DFT results

At the HISS level, an O vacancy near the interface of amorphous HfO2 on amorphous In2O3 (0.7 Å into the amorphous HfO2 from interface 2, total charge 0, reaction: the O vacancy + H2 → 2 H on its cations) (remark: one path at one site in one model; the H2 is bound to the site; may include a change elsewhere in the stack; not checked against measurements) shows an apparent activation energy relative to the separated neutral site and gas-phase H₂ of 0.69 eV and a formation energy of the final state from the neutral site and gas-phase H₂ of -0.62 eV.
At the r²SCAN level, non-defect Al-O bond near the interface of a-InGaZnO₄ covered by a-Al₂O₃ (0.1 Å into the amorphous InGaZnO4 from interface 1, total charge 0, reaction: Al-O + H2 → Al-H + H-O) (remark: one path at one site in one model; the bonds that change differ from those named; a doubtful saddle; no saddle lies above both ends; not checked against measurements) shows an apparent activation energy relative to the separated neutral site and gas-phase H₂ of 2.16 eV.
According to RPBE, a normal Si-O bond near the amorphous SiO₂/amorphous InGaZnO₄ interface (model 2) (2.1 Å into the amorphous SiO2 from interface 1, total charge 0, reaction: Si-O + H2 → Si-H + H-O) (remark: one path at one site in one model; may include a change elsewhere in the stack; not checked against measurements) has an apparent activation energy relative to the separated neutral site and gas-phase H₂ of 2.78 eV and a formation energy of the final state from the neutral site and gas-phase H₂ of 1.81 eV.
According to r2SCAN+rVV10, near-interface oxygen vacancy in a-Al₂O₃/a-InGa₃Zn₂O₈ (0.7 Å into the amorphous Al2O3 from interface 1, total charge 0, reaction: the O vacancy + H2 → 2 H on its cations) (remark: one path at one site in one model; not checked against measurements) has an apparent activation energy relative to the separated neutral site and gas-phase H₂ of 1.17 eV and a formation energy of the final state from the neutral site and gas-phase H₂ of -0.93 eV.
At the r2SCAN+rVV10 level, an O vacancy near the monoclinic-HfO₂(001)/amorphous-SiO₂ interface (0.6 Å into the amorphous SiO2 from interface 1, total charge 0, reaction: the O vacancy + H2 → 2 H on its cations) (remark: one path at one site in one model; a lower spin state wasn't relaxed; not checked against measurements) shows an apparent activation energy relative to the separated neutral site and gas-phase H₂ of 1.94 eV.
According to RPBE, a regular Al-O bond near the interface of amorphous HfO2 on amorphous Al2O3 (0.3 Å into the amorphous Al2O3 from interface 2, total charge 0, reaction: among the atoms of Al-O + H2, a step that breaks H-H and forms Hf-H, Hf-H and O-H) (remark: one path at one site in one model; a more direct path may be much lower; not checked against measurements) has an apparent activation energy relative to the separated neutral site and gas-phase H₂ of 2.57 eV.
According to HISS, non-defect Zn-O bond near the interface of a-InGaZn₄O₇ covered by a-HfO₂ (0.2 Å into the amorphous HfO2 from interface 1, total charge 0, reaction: Zn-O + H2 → Zn-H + H-O) (remark: one path at one site in one model; an end point may not be fully relaxed; not checked against measurements) has an apparent activation energy relative to the separated neutral site and gas-phase H₂ of 2.20 eV and a formation energy of the final state from the neutral site and gas-phase H₂ of 1.15 eV.
At the r2SCAN+rVV10 level, non-defect Zn-O bond near the interface of a-InGaZnO₄ covered by a-HfO₂ (0.4 Å into the amorphous HfO2 from interface 1, total charge 0, reaction: Zn-O + H2 → Zn-H + H-O) (remark: one path at one site in one model; not checked against measurements) shows an apparent activation energy relative to the separated neutral site and gas-phase H₂ of 2.09 eV.
According to HSE06, an O vacancy near the interface of amorphous Al2O3 on bixbyite In2O3(001) (7.2 Å into the bixbyite In2O3 from interface 2, total charge 0, reaction: the O vacancy + H2 → 2 H on its cations) (remark: one path at one site in one model; an end point may not be fully relaxed; not checked against measurements) has an apparent activation energy relative to the separated neutral site and gas-phase H₂ of 1.85 eV and a formation energy of the final state from the neutral site and gas-phase H₂ of 0.47 eV.
According to r2SCAN+rVV10, a regular Hf-O bond near the interface of amorphous HfO2 on amorphous In3GaZn2O8 (1.7 Å into the amorphous HfO2 from interface 1, total charge 0, reaction: among the atoms of Hf-O + H2, a step that breaks Zn-O and H-H and forms In-H, Zn-O and O-H) (remark: one path at one site in one model; a more direct path may be much lower; not checked against measurements) has an apparent activation energy relative to the separated neutral site and gas-phase H₂ of 0.46 eV.
At the HISS level, an O vacancy near the interface of SiO2 on Si0.75Ge0.25(001) strained to Si (0.9 Å into the Si0.75Ge0.25 from interface 1, total charge 0, reaction: Si-Si + H2 → Si-H + H-Si) (remark: one path at one site in one model; not checked against measurements) shows an apparent activation energy relative to the separated neutral site and gas-phase H₂ of 1.70 eV and a formation energy of the final state from the neutral site and gas-phase H₂ of -0.62 eV.
At the HISS level, a regular B-N bond near the interface of h-BN on monolayer WSe2 (1.9 Å into the h-BN from interface 1, total charge 0, reaction: among the atoms of B-N + H2, a step that breaks H-H and forms B-H and N-H) (remark: one path at one site in one model; a more direct path may be much lower; may include a change elsewhere in the stack; not checked against measurements) shows an apparent activation energy relative to the separated neutral site and gas-phase H₂ of 3.29 eV.